formula  symmetry  case  method  remark  result
PtCoFe2  Amm2, no. 38  -  PBEsol  -  DOS within ~0.4 eV of EF 1.006 states/eV per atom; electron spin polarization in an energy window around EF -55.10 %; largest on-site spin moment 2.818 μB
Pt6MgSrO8  Pm-3, no. 200  -  PBE  doubtful  DOS within ~0.4 eV of EF 0.229 states/eV per atom
Ta4CN  P31m, no. 157  -  PBE  -  DOS within ~0.4 eV of EF 0.329 states/eV per atom
NbTaP2  P-6m2, no. 187  -  r2SCAN  -  DOS within ~0.4 eV of EF 0.213 states/eV per atom
AlInCu  Amm2, no. 38  +1.5% uniaxial deformation along [100]  PBE  -  DOS within ~0.4 eV of EF 0.346 states/eV per atom; strain energy 1.061 meV/atom; uniaxial stress (tension positive) 1.171 GPa
Co3TaNb2  Cm, no. 8  -  LDA (VWN)  -  DOS within ~0.4 eV of EF 1.031 states/eV per atom
Cd4Co4YLaAs4  Pm, no. 6  lattice fixed to that of LaYCo4Au4As4  PBEsol  -  DOS within ~0.4 eV of EF 0.639 states/eV per atom
NiCo4Si10  C2/m, no. 12  -1.2% uniaxial deformation along [010]  PBE  -  DOS within ~0.4 eV of EF 0.288 states/eV per atom; strain energy 1.124 meV/atom; uniaxial stress (tension positive) -2.327 GPa
Ti3VSi8  Amm2, no. 38  lattice fixed to that of HfTi3Si8  PBEsol  -  DOS within ~0.4 eV of EF 0.447 states/eV per atom
Fe2Co3PtNi6  Pm  +2% biaxial strain in the (010) plane  PBEsol  -  DOS within ~0.4 eV of EF 1.086 states/eV per atom; electron spin polarization in an energy window around EF -53.19 %; largest on-site spin moment 2.758 μB; strain energy 6.345 meV/atom; average in-plane stress (tensile positive) 4.362 GPa
Zn3Cd3STe5  Pmmm  -  r2SCAN  doubtful  DOS within ~0.4 eV of EF 0.248 states/eV per atom
SnSi3Se8  Pmmm, no. 47  -  PBEsol  -  DOS within ~0.4 eV of EF 0.328 states/eV per atom
AlCr2Ti2N3  P63mc, no. 186  under biaxial strain of -4.5% in the (0001) plane  optB88-vdW  -  DOS within ~0.4 eV of EF 0.609 states/eV per atom
Cr2CN  R-3m, no. 166  ferromagnetic order  r2SCAN  -  DOS within ~0.4 eV of EF 0.535 states/eV per atom; electron spin polarization in an energy window around EF 75.56 %; largest on-site spin moment 2.525 μB
Nb5Sn3  I4/mcm  -  LDA (VWN)  -  DOS within ~0.4 eV of EF 0.572 states/eV per atom
ReW3S7Te  P3m1, no. 156  -  r2SCAN+rVV10  -  DOS within ~0.4 eV of EF 0.158 states/eV per atom